Computed values

HSE06+BSE predicts that C₂H₁₂Ga₂N₂ (P2₁/c) (+1.5% shear deformation between [001] and [010]) has a lowest direct exciton binding energy of 1.275 eV, an energy of the lowest optically active exciton of 4.969 eV and a n at 589 nm including e–h interaction of 1.832.
HSE06+BSE gives NaScS₂ (P6₃/mmc) a lowest direct exciton binding energy of 0.380 eV and a n at 589 nm including e–h interaction of 2.743.
HSE06+BSE predicts that CaMgTi4O10 (Amm2) (+1% uniaxial strain along [001]) has a lowest direct exciton binding energy of 1.353 eV, an energy of the lowest optically active exciton of 3.993 eV and a n at 589 nm including e–h interaction of 1.976.
HSE06+BSE gives Ba₄C₂N₄Br₂ICl (P1) a lowest direct exciton binding energy of 1.270 eV, an energy of the lowest optically active exciton of 4.180 eV and a n at 589 nm including e–h interaction of 1.943.